Simulation summary

According to PBEsol, the tetragonal Mg<sub>2</sub>ScZn (100) surface [I4/mmm] (11.3 Å thick film) has a vacuum work function of 3.69 eV.
According to SG4, Cu3AuAg2Zn8 [Pm] (remark: doubtful: it includes the strain energy of another functional's geometry) has a mixing energy relative to Au<sub>2</sub>AgZn<sub>4</sub> and Cu<sub>2</sub>AgZn<sub>4</sub> in the R-3m structure of 19.94 meV/atom.
According to PBEsol, orthorhombic Hf<sub>2</sub>ZrTi<sub>3</sub>In<sub>2</sub> [Fmmm] has a mean density of states in a window of roughly ±0.4 eV centred on E<sub>F</sub> of 1.099 states/eV per atom and a mixing energy relative to HfTi<sub>2</sub>In and HfZr<sub>2</sub>In in the P4/mmm structure of 14.81 meV/atom.
At the r2SCAN level, orthorhombic MgV<sub>5</sub>Ru<sub>6</sub> [Immm] shows an a-axis lattice constant of 4.244 Å, a b-axis length of 5.995 Å, a unit-cell edge length c of 12.68 Å, a ρ of 9.116 g/cm³, a mean nearest-neighbour (NN) spacing of 2.561 Å and a separation of the closest pair of atoms of 2.553 Å.
At the r2SCAN level, neutral interstitial H (H<sub>i</sub>) in orthorhombic Sr<sub>2</sub>Ga<sub>3</sub> [Cmcm] (supercell of 50 atoms, under strontium-rich conditions) shows a formation energy E<sub>f</sub> of -0.27 eV.
At the TPSS level, monoclinic Ca<sub>2</sub>NbN<sub>3</sub> [C2/c] shows an average volume per atom of 15.5 Å3/atom.
According to r2SCAN, a neutral missing Ir atom (v<sub>Ir</sub>) in tetragonal Ti<sub>2</sub>Fe<sub>2</sub>IrRhAl<sub>2</sub> [P-4m2] (32 atoms per supercell, pure elements as reference) has a formation energy E<sub>f</sub> of 4.30 eV.
At the r2SCAN level, a Ni-for-Cu substitution (Ni<sub>Cu</sub>) in monoclinic Cu<sub>2</sub>ZnSiS<sub>2</sub>Se<sub>2</sub> [C2] (1 out of 8) shows a net spin magnetic moment per cell of 1.001 Bohr magnetons and a highest spin moment of any atom of 0.797 Bohr magnetons.
According to PBEsol, an Ag-for-Mo substitution (Ag<sub>Mo</sub>) in cubic ordered TaW<sub>0.5</sub>Mo<sub>0.5</sub> [F-43m] (1 out of 8) has a mean density of states in a window of roughly ±0.4 eV centred on E<sub>F</sub> of 0.700 states/eV per atom.
According to r²SCAN-L, a neutral missing As atom (v<sub>As</sub>) in orthorhombic In<sub>2</sub>Ga<sub>2</sub>AsSb<sub>3</sub> [Amm2] (32 atoms per supercell, pure elements as reference) (remark: doubtful: it includes the strain energy of another functional's geometry) has a formation energy E<sub>f</sub> of 2.39 eV.
At the HSE06 level, Ga substituting for Zn (site 1 of 2) in Cd4Zn2STe5 [P1] (1 in 6) shows a calculated largest energy gap near the Fermi level of 1.095 eV and a calculated ε(lowest unoccupied) − ε(highest occupied) of 0.000 eV.
According to HSE06, the orthorhombic BaAg<sub>2</sub>AlSe<sub>4</sub> (010) surface [I222] (10.7 Å thick film) has a mean density of states in a window of roughly ±0.2 eV centred on E<sub>F</sub> of 0.316 states/eV per atom.
At the MACE-MPA-0 (machine-learned potential) level, rhombohedral TiCoAl<sub>2</sub> [R3m] shows a frequency of the lowest Γ-point optical mode (negative values denote imaginary frequencies) of 69.36 cm⁻¹.
At the PBEsol level, the cubic Sc<sub>2</sub>CrH<sub>6</sub> (111) surface [Fm-3m] (3.7 Å thick film) shows a surface energy σ of 1.08 J m⁻².
According to PBEsol, a neutral Ga interstitial in Hf2In4Ga [P4/mbm] (28-atom cell) (remark: doubtful) has a real part of the complex refractive index at 589 nm of 3.814.
According to GAM, a Mo-for-Mn substitution (Mo<sub>Mn</sub>) in cubic MnFeAs [F-43m] (1 out of 8) (remark: doubtful) has a mean density of states in a window of roughly ±0.4 eV centred on E<sub>F</sub> of 0.718 states/eV per atom, a spin polarization near the Fermi level of 89.51 %, a net spin magnetic moment per cell of 15 Bohr magnetons and a highest spin moment of any atom of 3.675 Bohr magnetons.
At the WC level, a neutral Cu vacancy (12-fold site) in ZrCu5 [P6/mmm] (36-atom cell, Cu-rich) (remark: doubtful: it includes the strain energy of another functional's geometry) shows a formation energy E<sub>f</sub> of 1.49 eV.
At the HISS level, Fr2NaRhF6 [Fm-3m, no. 225] shows a calculated largest energy gap near the Fermi level of 5.621 eV and a calculated ε(lowest unoccupied) − ε(highest occupied) of 5.621 eV.
At the r2SCAN level, a neutral missing Pt atom (v<sub>Pt</sub>) (site 2 of 4) in tetragonal WPt<sub>9</sub>In<sub>2</sub> [P4/mmm] (24 atoms per supercell, pure elements as reference) shows a formation energy E<sub>f</sub> of 0.71 eV.
According to HSE06, the tetragonal La<sub>4</sub>Sc (110) surface [I4/mmm] (5.1 Å thick film) has a vacuum work function of 2.61 eV.
According to r²SCAN+D3(BJ)-ATM+SOC, hexagonal Ta<sub>6</sub>GeSe<sub>11</sub> [P-62m] (near pair) has a mean density of states in a window of roughly ±0.4 eV centred on E<sub>F</sub> of 0.592 states/eV per atom.
At the r2SCAN level, a neutral missing Pt atom (v<sub>Pt</sub>) (site 2 of 4) in tetragonal Pt<sub>9</sub>Zn<sub>2</sub>In [P4/mmm] (calculated in a cell of 24 atoms) shows a mean density of states in a window of roughly ±0.4 eV centred on E<sub>F</sub> of 0.713 states/eV per atom.
According to r2SCAN, tetragonal Li<sub>2</sub>La<sub>4</sub>AgAuO<sub>4</sub>Se<sub>4</sub> [I-42m] has a ΔH<sub>f</sub> of -2.47 eV/atom.
According to r2SCAN, the cubic MgRuRhSi (110) surface [F-43m] (6.3 Å thick film) has a calculated E<sub>g</sub> of 0.00 eV.